Q: What does DFT-r2SCAN give for a defect of charge +2 consisting of holes self-trapped as a peroxide in an amorphous oxide of indium, gallium and zinc in the atomic ratio 2:1:2 (Fermi level at the conduction band minimum, against the perfect film) (remark: a learned potential made the glass; not checked against measurements, and a related check on crystals missed)?
A: The standard deviation over sites at the top of the valence band of the formation energy (charge +2) is 0.54 eV.